{"compound": "Bi2Sr2O2Se3", "space_group": "C2/m", "method": "HSE06", "formation energy [eV/atom]": -1.59}
{"compound": "Cu4Ni", "space_group": "I4/mmm", "measured": "Cu0.8Ni0.2 (alloy): band gap = 0 eV (metallic, no gap)", "method": "LAK", "calculated band gap [eV]": 0.00}
{"compound": "C3H6NSb", "space_group": "C2/c", "method": "rVV10", "calculated smallest direct gap [eV]": 3.437}
{"compound": "VMo3Se4Te4", "space_group": "Pm", "method": "PBEsol+DMFT", "largest lasting moment of a d shell in the paramagnet [μB]": 0.446, "largest instantaneous moment of a d shell [μB]": 1.902, "mass enhancement of the quasiparticles": 1.288}
{"compound": "AgLaOSe", "space_group": "P4/nmm", "method": "DSH", "calculated smallest direct gap [eV]": 2.607}
{"compound": "Ni3Co4Al", "space_group": "P4/mmm", "system": "on the lattice of Ti3Co4Al", "method": "r²SCAN", "density of states within about 0.2 eV of the Fermi level [states/eV per atom]": 1.010, "spin polarisation near the Fermi level [%]": -69.46, "largest spin moment on one atom [μB]": 1.914}
{"compound": "thallium cobalt trichloride", "space_group": "P6_3/mmc", "system": "↑↑↓↓ spin order", "method": "HSE06", "magnetic moment [μB/atom]": 0.00}
{"compound": "AgPt2PdO6", "space_group": "Cmmm", "method": "r²SCAN", "longest distance from Ag to its first shell of neighbours [Å]": 2.542}